At the PBE+D4 level, the NiAs-type MgTe (10$\bar{1}$0) surface in P6$_3$/mmc (film thickness 7.2 Å) shows a conduction band minimum below the vacuum level of 4.0 eV. According to HSE03, a 2D sheet of HfSSe (biaxial strain ε$_∥$ = +2.4%) (remark: doubtful) has a conduction band minimum below the vacuum level of 4.8 eV. At the PBE level, the ordered GaP$_{0.2}$As$_{0.8}$ (11$\bar{2}$0) surface in R3m (film thickness 4.0 Å) shows a conduction band minimum below the vacuum level of 3.7 eV. According to HSE06, the ordered Ge$_{0.4}$Si$_{0.6}$ (110) surface in C2/m (hydrogen-terminated film, 7.7 Å thick) has a conduction band minimum below the vacuum level of 3.1 eV. At the LDA level, a 2D sheet of PtS$_4$Sn in P2/m (2-layer) shows a conduction band minimum below the vacuum level of 5.1 eV. According to PBE0@PBE, the (0001) surface of corundum-type In2O3 in R-3c (4.9 Å film) has a conduction band minimum below the vacuum level of 3.8 eV. In the lab, In2O3 (Ia-3) shows an electron affinity of 4.45 eV. At the LDA level, the (010) surface of CdBiS2Br in C2/m (6.0 Å film) shows a conduction band minimum below the vacuum level of 4.9 eV. At the HSE06@PBE level, a slab model of the (110) surface of InP (film thickness ~13 Å) shows a conduction band minimum below the vacuum level of 4.0 eV. At the HSE06@PBE level, the AuLi$_3$S$_2$ (010) surface in Ibam (film thickness 11.2 Å) shows a conduction band minimum below the vacuum level of 1.8 eV. At the LDA level, the Cl$_2$ILi$_3$ (110) surface in I4/mmm (film thickness 13.7 Å) shows a conduction band minimum below the vacuum level of 1.8 eV. At the PBE+D3 level, the (11-20) surface of CaZn2As2 in P-3m1 (8.4 Å film) shows a conduction band minimum below the vacuum level of 3.3 eV. At the AM05 level, the (10$\bar{1}$0) surface plane of moncheite (PtTe$_2$) (film thickness 3.5 Å) shows a conduction band minimum below the vacuum level of 4.2 eV.